Relaxed structures from a DFT study of Si on As's site at the Al core of the 30° Shockley partial in AlAs (F-43m)

They can include metastable forms and reference structures, such as a clean host or a free molecule. Learned potentials proposed many of the starting structures, and made any amorphous part.

The defect in the dipole's cell (Al288As287Si, charge -1), relaxed in r2SCAN:
576
Lattice="21.4726 -19.6914 0.9582 20.3661 19.6914 -0.876 0 0 16.0645" pbc="T T T"
As 12.515 9.417 -0.375
Al 14.85 10.236 -0.253
Al 28.768 10.234 -0.314
As 17.217 6.142 -0.206
As 24.186 6.131 -0.177
Al 26.498 6.945 -0.232
Al 19.542 6.953 -0.174
As 19.514 9.41 -0.187
As 26.464 9.404 -0.235
Al 21.834 10.224 -0.182
As 14.877 12.697 -0.23
Al 17.207 13.512 -0.152
Al 24.147 13.5 -0.177
Al 24.259 3.672 -0.122
As 21.835 12.683 -0.146
As 17.28 15.971 -0.061
As 24.172 15.96 -0.099
Al 15.239 0.417 0.037
Al 22.07 0.397 0.025
Al 19.608 16.806 -0.039
As 12.993 -0.46 0.125
Al 26.904 -2.865 0.216
Al 13.015 -2.924 0.28
As 31.691 -3.594 0.375
Al 10.743 -6.309 0.465
Al 31.682 -6.072 0.463
As 10.778 -3.897 0.47
As 8.401 -7.014 0.593
Al 6.103 -2.898 0.712
Al 34.044 -2.83 0.82
As 6.151 -0.425 0.851
Al 3.911 0.447 0.959
As 41.283 -0.422 1.068
Al 38.979 0.408 1.132
As 34.216 -0.379 1.227
As 4.237 2.89 1.207
Al 6.596 3.693 1.272
As 6.655 6.152 1.372
Al 34.544 3.747 1.479
As 34.583 6.199 1.514
As 32.236 3.018 1.634
Al 9.001 6.945 1.552
Al 11.351 10.273 1.608
As 11.441 2.821 1.664
As 13.709 6.138 1.709
Al 29.954 7.005 1.657
As 29.937 9.453 1.677
As 9.598 -0.613 1.756
Al 13.765 3.682 1.784
Al 27.723 3.684 1.828
As 20.707 6.133 1.841
As 27.66 6.147 1.771
Al 23.025 6.947 1.831
Al 16.04 6.957 1.79
As 16.024 9.416 1.767
As 22.993 9.405 1.821
Al 18.351 10.231 1.82
Al 25.307 10.219 1.781
As 25.299 12.676 1.814
As 30.079 -0.43 1.915
As 18.458 2.861 1.89
As 25.418 2.859 1.893
Al 20.777 3.676 1.901
As 18.367 12.69 1.857
Al 20.687 13.51 1.874
Al 23.06 16.805 1.937
As 23.253 -0.421 2.037
Al 25.563 0.4 2.001
As 20.744 15.971 1.961
As 16.304 -0.416 2.1
Al 11.787 0.407 2.053
Al 18.609 0.408 2.052
As 18.761 -16.817 2.211
Al 21.073 -15.986 2.171
As 21.144 -13.525 2.248
Al 21.139 -6.149 2.249
As 21.075 -3.692 2.18
Al 16.437 -2.873 2.209
Al 23.394 -2.876 2.183
Al 16.525 -12.692 2.309
Al 23.466 -12.704 2.255
As 16.53 -10.235 2.333
As 23.493 -10.244 2.281
Al 18.844 -9.422 2.286
Al 25.822 -9.425 2.323
As 18.821 -6.964 2.268
As 25.814 -6.966 2.294
As 14.138 -3.707 2.308
As 28.098 -3.685 2.268
Al 30.431 -2.835 2.304
Al 32.214 0.662 2.3
Al 14.18 -6.167 2.351
Al 28.147 -6.142 2.36
Al 9.565 -3.014 2.397
As 30.498 -10.271 2.465
Al 11.893 -9.454 2.465
As 11.879 -7.004 2.497
As 32.842 -6.944 2.513
Al 7.24 -6.206 2.613
Al 35.185 -6.156 2.728
As 7.256 -3.754 2.668
Al 7.502 0.419 2.737
As 35.242 -3.696 2.818
Al 37.592 -2.888 2.912
As 2.845 -0.421 2.976
Al 0.551 0.42 3.036
As 37.819 -0.431 3.118
Al 35.512 0.368 3.217
As 7.819 2.829 3.265
As 35.664 2.854 3.447
Al 33.43 6.993 3.542
Al 10.189 3.598 3.605
As 10.182 6.08 3.59
As 12.515 9.418 3.641
Al 31.142 3.818 3.675
As 31.1 6.255 3.662
Al 12.513 6.945 3.694
Al 28.778 10.245 3.7
As 14.945 2.855 3.831
As 28.885 2.859 3.823
As 17.213 6.133 3.812
As 24.19 6.136 3.838
Al 19.54 6.949 3.844
Al 26.501 6.96 3.782
As 19.517 9.408 3.829
As 26.469 9.418 3.78
Al 14.849 10.238 3.764
Al 21.837 10.227 3.834
As 14.87 12.701 3.792
Al 24.164 13.51 3.839
As 21.946 2.858 3.918
Al 17.278 3.676 3.881
Al 24.256 3.676 3.893
As 21.849 12.688 3.869
Al 17.202 13.512 3.868
As 24.222 15.976 3.914
As 26.687 -0.422 4.043
Al 22.093 0.402 4.033
Al 28.995 0.377 3.96
As 17.26 15.972 3.964
Al 19.588 16.803 3.98
As 19.793 -0.419 4.053
Al 15.084 0.408 4.075
As 22.224 -16.809 4.173
Al 17.598 -15.997 4.232
Al 24.552 -15.979 4.181
As 17.604 -3.697 4.213
As 24.574 -3.695 4.211
Al 19.911 -2.875 4.179
Al 26.902 -2.871 4.245
As 12.746 -0.428 4.19
As 17.668 -13.53 4.302
As 24.628 -13.519 4.266
Al 19.981 -12.706 4.263
Al 26.962 -12.701 4.329
As 20.001 -10.244 4.291
As 26.998 -10.237 4.345
Al 22.323 -9.425 4.286
As 15.352 -6.976 4.343
As 22.307 -6.966 4.266
Al 17.661 -6.154 4.278
Al 24.635 -6.152 4.289
Al 12.957 -2.883 4.301
As 13.067 -10.254 4.443
Al 15.373 -9.431 4.353
As 29.347 -6.942 4.397
As 31.707 -3.587 4.382
Al 29.335 -9.415 4.45
Al 10.688 -6.149 4.489
Al 31.682 -6.074 4.488
As 10.645 -3.657 4.502
As 8.394 -6.992 4.609
Al 6.176 -2.897 4.723
Al 34.084 -2.856 4.835
As 6.439 -0.43 4.817
Al 4.097 0.416 4.945
Al 32.279 0.661 4.89
As 41.214 -0.423 5.096
Al 38.914 0.41 5.169
As 4.268 2.873 5.214
As 34.421 -0.445 5.264
Al 6.615 3.682 5.271
As 6.664 6.145 5.377
Al 34.566 3.749 5.48
As 34.592 6.2 5.532
Al 9.006 6.944 5.563
Al 11.35 10.274 5.625
As 11.396 2.79 5.705
As 32.278 2.996 5.655
As 13.697 6.118 5.727
Al 29.948 7.014 5.687
As 29.934 9.46 5.697
Al 13.742 3.656 5.808
Al 27.714 3.686 5.815
As 27.655 6.149 5.781
Al 16.032 6.947 5.805
Al 23.027 6.946 5.847
As 16.021 9.407 5.78
As 22.991 9.403 5.839
Al 18.349 10.226 5.834
Al 25.305 10.215 5.8
As 25.294 12.671 5.836
As 18.463 2.861 5.905
As 25.41 2.858 5.904
Al 20.781 3.676 5.918
As 20.709 6.133 5.858
As 18.369 12.685 5.868
Al 20.69 13.509 5.884
Al 23.067 16.81 5.936
As 30.272 -0.364 5.958
Al 18.623 0.408 6.036
Al 25.53 0.398 6.033
As 20.752 15.97 5.963
As 16.325 -0.422 6.053
As 23.229 -0.425 6.063
As 18.744 -16.817 6.228
Al 21.061 -15.985 6.189
As 21.073 -3.693 6.201
Al 16.438 -2.878 6.209
Al 23.392 -2.879 6.201
As 21.139 -13.524 6.264
Al 16.53 -12.69 6.325
Al 23.461 -12.696 6.272
As 23.493 -10.237 6.298
Al 18.845 -9.421 6.305
Al 25.824 -9.418 6.343
As 18.82 -6.964 6.29
As 25.822 -6.957 6.312
Al 21.138 -6.15 6.269
As 14.139 -3.715 6.285
As 28.124 -3.663 6.282
Al 30.462 -2.799 6.324
Al 11.656 0.392 6.272
As 16.531 -10.233 6.355
Al 11.892 -9.457 6.449
As 11.881 -7.009 6.444
Al 14.184 -6.173 6.351
Al 28.158 -6.127 6.385
As 30.499 -10.273 6.481
As 32.837 -6.942 6.533
Al 7.235 -6.217 6.642
Al 9.537 -3.011 6.635
As 7.232 -3.77 6.724
Al 35.18 -6.154 6.757
As 35.226 -3.694 6.865
Al 37.576 -2.882 6.942
As 2.873 -0.413 6.92
Al 0.572 0.42 7.003
Al 7.368 0.444 6.96
As 37.767 -0.421 7.178
As 9.54 -0.604 7.257
Al 35.459 0.426 7.314
As 7.781 2.862 7.303
As 35.662 2.888 7.476
Al 10.166 3.615 7.635
As 10.174 6.09 7.609
Al 33.424 7 7.556
Al 31.122 3.754 7.67
As 31.11 6.209 7.669
Al 12.51 6.945 7.708
As 12.516 9.413 7.652
Al 28.768 10.234 7.719
As 14.966 2.859 7.844
As 28.85 2.889 7.826
As 17.217 6.142 7.828
Al 26.498 6.945 7.801
As 19.514 9.41 7.847
As 26.464 9.403 7.798
Al 14.85 10.234 7.777
As 14.879 12.694 7.806
Al 29.029 0.437 7.916
As 21.945 2.855 7.938
Al 17.287 3.688 7.893
Al 24.259 3.672 7.912
As 24.185 6.131 7.856
Al 19.542 6.953 7.859
Al 21.833 10.224 7.851
As 21.835 12.683 7.887
Al 17.208 13.511 7.879
Al 24.147 13.5 7.856
As 24.172 15.959 7.933
As 26.725 -0.413 8.027
As 17.287 15.97 7.966
Al 19.612 16.805 7.989
As 19.758 -0.417 8.077
Al 15.239 0.417 8.07
Al 22.07 0.397 8.059
As 22.229 -16.81 8.179
Al 24.559 -15.981 8.184
As 17.588 -3.691 8.231
As 24.581 -3.689 8.222
Al 19.901 -2.873 8.196
As 12.993 -0.46 8.158
Al 17.603 -15.991 8.257
As 17.669 -13.526 8.321
As 24.63 -13.522 8.273
Al 19.982 -12.705 8.282
Al 26.966 -12.711 8.339
As 20.004 -10.243 8.308
Al 22.324 -9.424 8.304
As 22.311 -6.965 8.281
Al 17.65 -6.15 8.296
Al 24.637 -6.147 8.306
Al 13.015 -2.924 8.313
Al 26.911 -2.867 8.26
As 26.999 -10.246 8.36
Al 15.362 -9.426 8.37
As 15.337 -6.967 8.362
As 29.345 -6.945 8.418
As 31.682 -3.589 8.396
As 13.047 -10.233 8.459
Al 29.334 -9.417 8.468
Al 10.743 -6.309 8.498
Al 31.679 -6.069 8.516
As 10.778 -3.897 8.503
As 8.4 -7.014 8.626
Al 6.103 -2.898 8.744
Al 34.038 -2.832 8.878
As 6.151 -0.425 8.883
Al 3.911 0.446 8.991
As 41.281 -0.422 9.098
Al 38.976 0.407 9.166
As 4.236 2.889 9.239
As 34.21 -0.381 9.268
Al 6.595 3.692 9.304
As 6.654 6.15 9.405
Al 34.541 3.743 9.512
As 34.583 6.196 9.545
Al 9 6.944 9.585
Al 11.351 10.273 9.635
As 11.44 2.821 9.697
As 32.236 3.01 9.669
As 13.707 6.14 9.741
Al 29.954 7.004 9.691
As 29.937 9.453 9.709
As 9.598 -0.613 9.79
Al 13.764 3.683 9.816
As 27.661 6.144 9.801
Al 16.039 6.959 9.822
As 16.021 9.417 9.8
Al 25.307 10.218 9.814
As 25.299 12.676 9.847
As 30.07 -0.435 9.935
As 18.458 2.861 9.923
As 25.42 2.856 9.924
Al 20.778 3.676 9.935
Al 27.725 3.68 9.86
As 20.707 6.133 9.875
Al 23.025 6.947 9.864
As 22.992 9.405 9.855
Al 18.348 10.232 9.853
As 18.364 12.691 9.89
Al 20.685 13.511 9.906
Al 25.568 0.397 10.035
As 20.742 15.971 9.993
Al 23.058 16.805 9.969
As 16.305 -0.415 10.133
As 23.256 -0.423 10.068
Al 11.787 0.407 10.086
Al 18.609 0.409 10.085
As 18.76 -16.819 10.242
Al 21.072 -15.987 10.203
As 21.078 -3.692 10.21
Al 16.438 -2.873 10.242
Al 23.399 -2.878 10.213
As 21.142 -13.526 10.279
Al 16.524 -12.693 10.341
Al 23.465 -12.705 10.287
As 23.491 -10.245 10.314
Al 18.844 -9.422 10.318
As 18.822 -6.964 10.3
As 25.814 -6.967 10.326
Al 21.14 -6.149 10.282
As 14.139 -3.707 10.34
As 28.105 -3.68 10.291
Al 32.2 0.651 10.343
As 16.53 -10.236 10.365
Al 25.82 -9.425 10.358
Al 14.18 -6.167 10.383
Al 28.147 -6.135 10.407
Al 9.564 -3.014 10.43
Al 30.461 -2.839 10.393
As 30.497 -10.275 10.5
Al 11.893 -9.454 10.498
As 11.879 -7.004 10.529
As 32.84 -6.958 10.547
Al 7.239 -6.206 10.646
As 7.255 -3.754 10.702
Al 35.174 -6.147 10.758
Al 7.501 0.419 10.77
As 35.255 -3.693 10.857
Al 37.592 -2.892 10.937
As 2.844 -0.422 11.008
As 37.819 -0.433 11.15
Al 0.549 0.419 11.067
Al 35.512 0.368 11.26
As 7.819 2.828 11.297
As 35.666 2.856 11.478
Al 10.188 3.598 11.637
As 10.182 6.079 11.623
Al 33.43 6.991 11.574
Al 31.142 3.814 11.709
As 31.101 6.252 11.695
Al 12.512 6.948 11.726
As 12.512 9.418 11.673
Al 28.779 10.244 11.732
As 17.212 6.134 11.844
Al 26.503 6.957 11.813
As 26.47 9.416 11.812
Al 14.844 10.244 11.796
As 14.864 12.705 11.824
As 14.944 2.857 11.863
As 28.885 2.858 11.855
Al 17.277 3.677 11.913
Al 24.259 3.674 11.925
As 24.191 6.135 11.869
Al 19.538 6.95 11.876
As 19.515 9.409 11.862
Al 21.835 10.227 11.867
As 21.846 12.689 11.902
Al 17.194 13.515 11.899
Al 24.162 13.51 11.872
As 24.219 15.976 11.947
Al 29.005 0.374 11.991
As 21.948 2.857 11.95
As 17.26 15.974 11.995
Al 19.585 16.803 12.013
As 19.795 -0.42 12.085
As 26.692 -0.425 12.074
Al 15.084 0.41 12.108
Al 22.097 0.4 12.065
As 22.222 -16.811 12.205
Al 24.55 -15.981 12.213
As 17.607 -3.697 12.245
As 24.575 -3.695 12.242
Al 19.915 -2.875 12.21
As 12.746 -0.427 12.222
Al 17.597 -15.997 12.265
As 17.668 -13.529 12.334
As 24.625 -13.523 12.298
Al 19.981 -12.706 12.296
As 20 -10.244 12.323
Al 22.322 -9.425 12.318
As 22.306 -6.967 12.298
Al 17.662 -6.154 12.31
Al 24.634 -6.152 12.321
Al 12.957 -2.882 12.333
Al 26.909 -2.878 12.272
Al 26.958 -12.704 12.361
As 26.994 -10.244 12.377
Al 15.374 -9.431 12.385
As 15.353 -6.976 12.375
As 29.355 -6.951 12.426
Si 31.714 -3.572 12.398
As 13.068 -10.255 12.474
Al 29.328 -9.411 12.481
Al 10.688 -6.149 12.522
Al 31.682 -6.004 12.51
As 10.645 -3.657 12.534
As 8.394 -6.993 12.641
Al 6.174 -2.897 12.755
As 6.438 -0.431 12.85
Al 34.021 -2.86 12.86
Al 32.282 0.643 12.936
Al 4.095 0.415 12.977
As 41.214 -0.423 13.129
Al 38.914 0.41 13.201
As 4.267 2.872 13.246
As 34.435 -0.44 13.304
Al 6.614 3.682 13.303
As 6.664 6.144 13.408
Al 34.564 3.747 13.511
As 34.592 6.2 13.564
Al 9.005 6.945 13.594
As 11.396 2.791 13.737
As 32.278 2.989 13.686
Al 29.949 7.013 13.718
As 29.935 9.459 13.729
Al 11.35 10.28 13.659
Al 13.741 3.658 13.841
Al 27.716 3.684 13.847
As 13.695 6.121 13.761
As 27.657 6.147 13.814
Al 16.03 6.949 13.837
As 16.018 9.41 13.812
Al 25.305 10.214 13.831
As 18.464 2.861 13.936
As 25.412 2.857 13.937
Al 20.782 3.676 13.949
As 20.709 6.133 13.889
Al 23.027 6.945 13.878
As 22.991 9.403 13.87
Al 18.346 10.228 13.867
As 18.365 12.687 13.9
As 25.293 12.67 13.868
Al 20.687 13.51 13.917
As 30.263 -0.363 13.998
As 20.748 15.971 13.998
Al 23.064 16.81 13.97
As 16.326 -0.422 14.085
As 23.233 -0.425 14.096
Al 18.624 0.408 14.068
Al 25.535 0.396 14.062
Al 21.06 -15.985 14.221
As 21.075 -3.693 14.234
Al 16.439 -2.878 14.24
Al 23.395 -2.88 14.231
As 18.744 -16.816 14.26
As 21.138 -13.524 14.296
Al 23.46 -12.697 14.304
As 23.492 -10.238 14.33
Al 18.845 -9.421 14.337
As 18.82 -6.963 14.322
As 25.822 -6.958 14.342
Al 21.138 -6.15 14.301
As 14.14 -3.715 14.317
As 28.114 -3.66 14.32
Al 30.475 -2.819 14.299
Al 11.656 0.393 14.304
Al 16.53 -12.689 14.357
As 16.532 -10.232 14.387
Al 25.822 -9.418 14.372
Al 14.184 -6.172 14.382
Al 28.159 -6.121 14.398
As 30.499 -10.274 14.51
Al 11.893 -9.458 14.481
As 11.882 -7.009 14.476
As 32.836 -6.949 14.555
Al 7.234 -6.218 14.674
Al 9.536 -3.01 14.667
Al 35.167 -6.145 14.788
As 7.232 -3.77 14.756
As 35.233 -3.685 14.883
Al 37.571 -2.881 14.975
As 2.872 -0.413 14.953
Al 0.571 0.42 15.035
Al 7.368 0.444 14.993
As 37.771 -0.419 15.212
As 9.54 -0.604 15.289
Al 35.467 0.438 15.334
As 7.781 2.863 15.335
As 35.666 2.898 15.51
As 10.174 6.092 15.641
Al 33.425 7.001 15.587
Al 10.166 3.616 15.668
Al 31.122 3.755 15.695
As 31.11 6.21 15.701
Al 12.51 6.948 15.744
Al 29.03 0.437 15.94
As 14.966 2.859 15.876
As 28.85 2.891 15.866
Al 17.287 3.688 15.925
As 21.945 2.855 15.969
As 19.758 -0.417 16.109
As 26.726 -0.411 16.065
As 22.229 -16.81 16.211
Al 24.559 -15.981 16.217
Al 19.901 -2.873 16.228
Al 17.606 -15.988 16.289
As 24.631 -13.522 16.305
Al 19.984 -12.703 16.314
As 20.005 -10.242 16.34
Al 22.325 -9.423 16.336
As 22.311 -6.965 16.314
Al 17.651 -6.15 16.328
Al 24.638 -6.147 16.333
As 17.588 -3.691 16.263
As 24.576 -3.689 16.261
As 17.671 -13.523 16.353
Al 26.966 -12.711 16.37
As 26.999 -10.245 16.39
Al 15.363 -9.426 16.402
As 15.337 -6.967 16.394
As 29.346 -6.943 16.44
As 13.048 -10.232 16.491
Al 29.335 -9.416 16.493
